When Nb on Hf's site next to a vacancy of O in monoclinic HfO2 in P21/c (on the O site with 3 Hf neighbours at a mean 2.08 Å, net spin 1 μB at charge -2 and 2 μB at charge -3, in a metastable form at charge -2) is calculated with r2SCAN meta-GGA (remark: the spin is unsure), the total mass-weighted distortion ΔQ (-2/-3) is 3.05 amu^½ Å and the largest atomic displacement between the -2 and -3 charge states is 0.19 Å.